First-principles data

Within RPBE//r2SCAN+rVV10, the removal of one surface atom as ZnBr2(g) on initially bare amorphous InGaZnO4, after adsorbing 1.7 HBr per nm² (1.16 nm² cell) (remark: not checked against measurements; a rebuilt layer, which a real surface needn't reach; an upper bound; one patch of a glass that a learned potential made) is found to have a ΔE_rem (minimum over sites found, any ligands supplied by the surface) of 1.82 eV.

Pt(CO)₂/PtSi(011), Si-terminated, axes b < a < c was studied in RPBE//rev-vdW-DF2 (remark: the same calculation in rev-vdW-DF2 missed its lab check), where its formation energy w.r.t. Pt(s) + CH₄(g) + H₂O(g) + H₂(g) equals 3.25 eV.

Within scalar-relativistic r2SCAN, an isolated pair of neutral Si and Cs atoms (lowest electronic state found) is found to have an energy spacing of the two most stable electronic configurations identified at an interatomic distance of 0.3 Å of 0.64 eV, an energy spacing of the two most stable electronic configurations identified at an interatomic distance of 0.4 Å of 0.75 eV, an energy spacing of the two most stable electronic configurations identified at an interatomic distance of 0.45 Å of 0.80 eV, an energy spacing of the two most stable electronic configurations identified at an interatomic distance of 0.5 Å of 0.39 eV, an energy spacing of the two most stable electronic configurations identified at an interatomic distance of 0.7 Å of 0.50 eV and an energy spacing of the two most stable electronic configurations identified at an interatomic distance of 0.8 Å of 0.03 eV.

the reaction Ru(C6H6)(chd)(g) + 3 CH3OH(g) → Ru(s) + 2 cyclo[CH2CH2CH2CH2CHCH](g) + 3 HCHO(g) (chd: 1,3-cyclohexadiene) was studied in CCSD(T) with measured sublimation enthalpies, where its ΔH_298K for the reaction equals 0.14 eV.

(cyclopentadienyl)tris(dimethylamido)hafnium adsorbed on a full inhibitor layer of trimethoxy(propyl)silane (bound by Si(nPr)(OMe)3 + H* → SiC5H13O2* + CH4O; 2.5 per nm²), less one molecule per cell, on a-HfO₂ slab with 6.7 surface OH per nm² (1.19 nm² surface unit cell, gas-phase pressure of 10 Pa) was studied in transition-state theory on HSE06-D3(BJ)//r2SCAN+rVV10 (remark: not checked against measurements; one patch of a glass that a learned potential made; with estimated vibrations), where its log10(equilibrium coverage) of the molecularly adsorbed species at 250 °C, as a fraction of sites and with reactions neglected equals -5.2.

Co-doped polar orthorhombic Hf₀.₅Zr₀.₅O₂ (Pca2₁) with Co on 6.25% of cation sites and charge-compensating vacancies on 3.12% of O sites (no applied stress, one quasirandom Hf₁₅Zr₁₅Co₂O₆₂ supercell, single-domain homogeneous reversal by way of the T phase (P4_2/nmc)) was studied in r2SCAN+rVV10 (remark: not checked against measurements; the tetragonal structure is distorted), where its ferroelectric switching energy barrier equals 34.1 meV per formula unit, its end-point energy difference of the switching path (final minus initial) at fixed dopant arrangement equals 5.2 meV per formula unit and its half of the polarisation reversal 2P_s along the c-axis equals 45.8 μC/cm2.

Within r2SCAN meta-GGA, w-GaN:Sc with Sc at 8.33% of cation sites ((0001) film, +2% biaxial strain, one Ga₄₄Sc₄N₄₈ SQS, single-domain) (remark: not checked against measurements) is found to have a piezoelectric stress constant e33 of 1.27 C/m2, a piezoelectric stress constant e31 of -0.26 C/m2, a piezoelectric stress constant e15 of -0.16 C/m2 and a substrate-clamped piezoelectric coefficient (e31,f) of -0.65 C/m2.

the transition state of the gas-phase protolysis Rh(CH2CHCH2)(CO)2 + HCOOH → Rh(HCOO)(CO)2 + CH3CHCH2 (singlet path) was studied in ωB97X-D3(BJ), where its imaginary frequency ν‡ (absolute value) equals 1458 cm^-1 and its Hirshfeld charge of the first reactant fragment equals 0.09 e.

Within ωB97M(2)//PBE0-D3(BJ), the gas-phase reaction TeH(tBu) → Te + isobutane (remark: not checked against measurements; spin-orbit coupling is treated only roughly) is found to have a heat of reaction at 298 K (ΔH, negative if exothermic) of 78.0 kJ/mol.

e + SrF₂ → F + SrF+ + 2e (dissociative ionization, gas phase) was studied in PBE0-D3(BJ)//ωB97X-D3(BJ) (remark: not checked against measurements), where its 0 K thermochemical limit for the reaction equals 11.14 eV.

the yttrium–tantalum neutral-atom pair in isolation (lowest state found, E(AB) − E(A) − E(B)) was studied in scalar-relativistic r2SCAN (remark: not checked against measurements; lacks spin-orbit coupling, which matters here), where its pair interaction energy at an interatomic distance of 1.1 Å equals 138.4 eV, its pair interaction energy at an interatomic distance of 1.2 Å equals 87.89 eV, its pair interaction energy at an interatomic distance of 1.3 Å equals 56.00 eV, its pair interaction energy at an interatomic distance of 1.4 Å equals 34.90 eV, its pair interaction energy at an interatomic distance of 1.5 Å equals 21.03 eV and its pair interaction energy at an interatomic distance of 1.6 Å equals 12.07 eV.

CHCHC(CHC)CHC(ads) → CCHC(CHC)CHC(ads) + H(ads) on the Co(0001) surface was studied in harmonic transition-state theory on RPBE//rev-vdW-DF2, where its log10 k_fwd (s⁻¹) at 200 °C equals 7.7, its log10 k_fwd (s⁻¹) at 300 °C equals 8.7, its log10 k_fwd (s⁻¹) at 400 °C equals 9.4 and its 300 °C reverse rate constant per site at unit coverages, log10(k/s⁻¹) equals 8.8.

Within r2SCAN+rVV10, rock salt Al0.67Sc0.33N with Zn on 4.17% of the cation sites and Ti on 4.17% of the cation sites (stress-free, one quasi-random Al28Sc16Ti2Zn2N48 cell) (remark: not checked against measurements) is found to have a unit-cell parameter a of 4.231 Å.

the aqueous conversion of [RuF4(OH)(H2O)]²⁻ (octahedral, doublet) to [RuF4(OH)]²⁻ (square pyramidal, quartet) (balanced by liquid water) was studied in LC-ωPBE-D3(BJ)/SMD//B3LYP-D4 with no outer waters (remark: not checked against measurements), where its ΔG° at 25 °C equals 34.3 kJ/mol.

One Cl2 molecule in amorphous SiO₂ (densified) (static geometry at the minimum-energy site of one simulation cell, centre 2.18 Å from the closest atom of the guest-free glass, closest contact Cl···O = 2.44 Å) was studied in r2SCAN+rVV10 (remark: the glass is a bond-switching model; for the intact gas, which may also react with the glass), where its harmonic wavenumber ν̃ of the highest-frequency guest mode in a rigid glass matrix equals 560 cm^-1, its 2nd highest harmonic eigenfrequency of the guest with the glass immobilised equals 240 cm^-1, its 3rd highest harmonic frequency of the guest (host atoms fixed) equals 180 cm^-1, its rigid-host harmonic frequency ω of guest mode 4 (in descending order of frequency) equals 150 cm^-1, its rigid-host harmonic frequency ω of guest mode 5 (in descending order of frequency) equals 120 cm^-1 and its rigid-host harmonic frequency ω of guest mode 6 (in descending order of frequency) equals 110 cm^-1.

Within r2SCAN with semicore states, an O atom (bonded to 1 In and 2 Ga at 1.83 to 2.14 Å) in indium gallium oxide (amorphous, 1 In per 5 Ga) (pristine, quenched model 2) (remark: such values missed their lab check; a learned potential made the glass) is found to have a nuclear quadrupole coupling constant C_Q of ¹⁷O of 5.66 MHz.

A N interstitial defect in Si-I (charge 0, spin 1/2, about Cs symmetry, nucleus: Si with 4 Si at 2.37 to 2.46 Å, 3.29 Å from the atom with the most spin) was studied in PBEsol on HSE06 geometries, where its site spin magnetisation (Voronoi-cell integration) equals 0.049 electrons.

A Zn atom (bonded to 4 O; 2.61 Å from the defect) at interstitial H (charge +1; as a hydroxyl; nearest metals Zn at 2.4 Å, In at 2.5 Å, Zn at 2.6 Å, In at 2.6 Å and In at 2.7 Å) in amorphous In-Zn oxide (In:Zn = 1:1) was studied in r2SCAN meta-GGA (remark: not checked against measurements; a learned potential made the glass; without the cell's charged background, about 0.2 eV higher per unit of positive charge; with the core hole its sign may differ), where its initial-state Zn 1s binding energy relative to the average for zinc in the defect-free film equals -0.03 eV and its initial-state Zn 1s core-level binding energy shift relative to the same atom in the defect-free structure equals 0.00 eV.

the gas-phase dissociative electron attachment e⁻ + GaH(OiPr) → GaH⁻ + OiPr was studied in CCSD(T)//ωB97X-D3(BJ) (remark: not checked against measurements), where its 0 K thermochemical limit for the reaction equals 2.33 eV.

rocksalt-structured GaN with 12.5% of its cation sites taken by Mg and 12.5% by Si (stress-free, Ga₃₆Mg₆Si₆N₄₈ SQS supercell, one configuration) was studied in r2SCAN+rVV10 (remark: this method missed its lab check), where its ΔE relative to wurtzite equals 718.0 meV per formula unit.

Within scalar-relativistic PBE0, the nitrogen–scandium neutral-atom pair in isolation (lowest-energy spin-unrestricted solution found) (remark: the basis may hold a barely bound electron too tightly; unlike r2SCAN's) is found to have a net unpaired electron count at an internuclear distance of 0.5 Å of 2.

w-Ga₀.₇₅Sc₀.₂₅N:Lu with Lu at 4.17% of cation sites (zero stress, one Ga₃₄Sc₁₂Lu₂N₄₈ SQS supercell, coherent switching path through the planar layered-hexagonal structure) was studied in DFT-LDA (remark: the same calculation in r2SCAN+rVV10 missed its lab check; real films switch at far lower fields), where its Ec,int from the path's maximum slope, forward direction equals 21.7 MV/cm and its homogeneous-switching coercive field from the path's steepest slope, backward equals 21.6 MV/cm.

An atomic F adsorbate on the (110)-oriented surface of Mo (space group Im-3m) (unreconstructed vicinal (5 4 -1) surface, steps along [1-11], terrace width 11.5 Å, one F per 8.1 Å of step length, F at a step site, bound to 2 step-edge Mo) was studied in GGA-PBEsol (remark: converged only to about 0.04 eV), where its work function change relative to the clean surface equals 0.19 eV.

gaseous GaMe2(NEtMe) (name: (ethylmethylamido)dimethylgallium) was studied in PBE0-D3(BJ)//ωB97X-D3(BJ), where its IE_v equals 7.66 eV.

an isolated pair of neutral C and Re atoms (lowest electronic state found, spin-unrestricted) was studied in scalar-relativistic r2SCAN, where its net unpaired electron count at an internuclear distance of 1.2 Å equals 3, its net unpaired electron count at an internuclear distance of 1.3 Å equals 3, its net unpaired electron count at an internuclear distance of 1.4 Å equals 3 and its net unpaired electron count at an internuclear distance of 1.5 Å equals 3.

aqueous [Mn(NH3)6]²⁺ (octahedral, sextet) was studied in B3LYP-D4/C-PCM with no outer waters, where its length of the N–H bond to the most positive H atom equals 1.023 Å, its vibrational zero-point energy equals 585.3 kJ/mol, its harmonic Mn–ligand symmetric stretching frequency equals 313 cm^-1 and its CN(Mn) equals 6.

Mo-for-W substitution in a suspended 2H Janus WSSe monolayer was studied in dielectric-dependent range-separated hybrid r2SCAN, where its preferred charge state when the Fermi level lies at the middle of the band gap equals 0.00 e and its exclusively stable charge state equals 0.00 e.

The reaction ethanedithiol → C2H5S2* + H* (by S-H scission; ethanedithiol = 1,2-ethanedithiol) on Cu (111), bare (simulation cell cross-section 0.88 nm²) was studied in r2SCAN+rVV10 (remark: this method missed its lab check on barriers), where its ΔE‡ (from the adsorbed state) equals 0.34 eV and its saddle-point energy relative to the isolated reactants equals -0.89 eV.

tetragonal ZrO₂ (P42/nmc) whose O sites are 3.12% vacant, uncompensated (lattice-matched to the (001) plane of the polar phase at +2% biaxial strain, in its own lowest-energy orientation, Zr₃₂O₆₂ supercell) was studied in DFT-LDA (remark: the same calculation in r2SCAN+rVV10 missed its lab check; the cell is held, and may deform if free), where its average clamped static dielectric constant equals 67.0, its static ε^S33 in the film frame, with the fourfold axis in the film plane equals 81.7, its ε_min^S (static, smallest principal value) equals 19.1, its intermediate principal static dielectric constant at constant strain equals 81.3 and its ε_max^S (static, largest principal value) equals 100.4.

A Na interstitial defect in 3R-MoS₂ (μi = μi(pure element) for every species) was studied in rev-vdW-DF2 with HSE06 band edges (remark: a lower state may be missing; not checked against measurements), where its defect formation energy with EF halfway between the VBM and CBM equals -0.15 eV and its favoured charge state with the Fermi energy at the middle of the band gap equals 1 e.

an Rh atom inserted into amorphous Ti₃₅Al₁₅N₅₀ (relaxed from the largest voids, site-averaged) was studied in r2SCAN meta-GGA (remark: this method missed its lab check; a learned potential made the glass; single hops understate the barrier to diffusion), where its lowest single-hop migration barrier equals 1.12 eV and its insertion energy at the transition state of the easiest hop, with respect to bulk Rh equals 1.96 eV.

Within optB88-vdW//rev-vdW-DF2, the reaction NO* → N* + O* on Si-terminated tetragonal WSi2(112) (remark: the same calculation in rev-vdW-DF2 missed its lab check; the surface itself rearranges) is found to have a barrier height from the adsorbed reactant to the transition state of 0.15 eV.